Computed values

Q: What does r2SCAN give for SrTeO3 (Pnnm) (temperature: 300)?
A: The proportion of heat-carrying phonon scattering due to four-phonon interactions in an r2SCAN BTE calculation at 300 K is 42.1 % and the r2SCAN BTE mean free path Λ50 at 50% thermal conductivity accumulation at 300 K is 3.4 nm.

Task: estimate the r2SCAN result for ZnPtO2 (P-4m2) (temperature: 300).
Answer: proportion of heat-carrying phonon scattering due to four-phonon interactions in an r2SCAN BTE calculation at 300 K 9.0 % and r2SCAN BTE mean free path Λ50 at 50% thermal conductivity accumulation at 300 K 66.5 nm

Task: estimate the r2SCAN result for Ni5Al6O14 (C2/m) (temperature: 300).
Answer: proportion of heat-carrying phonon scattering due to four-phonon interactions in an r2SCAN BTE calculation at 300 K 3.5 % and r2SCAN BTE mean free path Λ50 at 50% thermal conductivity accumulation at 300 K 59.2 nm